Computed values

GGA-PBEsol run on Co (P63/mmc), randomly placed interstitial H atoms, 12.0 per 100 lattice sites, begun with parallel moments finished: average local moment magnitude = 1.36 μB, largest absolute magnetic moment on any atom = 1.63 μB
r2SCAN on PBEsol geometries run on cubic CoSi (P213), randomly distributed Co_Si substitutional defects, 12% Si-site defects, equivalent to 6.2 in every 100 lattice sites, spins initialized ferromagnetically (remark: this functional tends to overestimate metals' moments) finished: average local moment magnitude = 0.37 μB, largest absolute magnetic moment on any atom = 2.00 μB
LDA on PBEsol geometries run on tetragonal Os2Al3 (I4/mmm), randomly distributed Os_Al substitutional defects, 10% Al-site defects, equivalent to 6.0 in every 100 lattice sites, spins initialized ferromagnetically finished: average local moment magnitude = 0.01 μB, largest absolute magnetic moment on any atom = 0.90 μB
LDA on PBEsol geometries run on CoAl (Pm-3m), randomly placed Co atoms on Al sites, 11.8 per 100 lattice sites, or 24% of the Al sites, begun with parallel moments finished: average local moment magnitude = 0.39 μB, largest absolute magnetic moment on any atom = 1.68 μB